Computed values

HSE06 ΔSCF on r²SCAN+rVV10 geometries run on F-covered AlN(0001) (3 F per 4 topmost Al), surface Al atom (bonded to F and 3 N; 1.7 Å below the adsorbate-free surface's top heavy atom; one of 3 alike) beside intact adsorbed SiMe3(NMe2), adsorption density 1.00 nm⁻² (remark: its lab check passed, but had no case like this; the slab has an unscreened polarization field; the slab's own field lowers the top's lines by roughly 0.55 eV against the substrate's; its calibration, in a metal, may not carry over; a bond of the surface opens) finished: core-level Al 2p3/2 binding energy (from the vacuum level of the adsorbate-free surface, calibrated to one measured line) = 79.61 eV
r²SCAN ΔSCF on r²SCAN+rVV10 geometries run on hydroxylated α-Al2O3(1-102) substrate with 4.1 × 10¹⁴ terminal and 4.1 × 10¹⁴ bridging OH groups per cm², surface Al atom (bonded to 5 O, and to Cl of the adsorbate; 1.7 Å below the adsorbate-free surface's top heavy atom; one of 2 alike) beside intact adsorbed HfCl4, adsorption density 0.82 nm⁻² (remark: its lab check passed, but had no case like this; its calibration, in a metal, may not carry over; a bond of the surface opens) finished: core-level Al 2p3/2 binding energy (from the vacuum level of the adsorbate-free surface, calibrated to one measured line) = 79.04 eV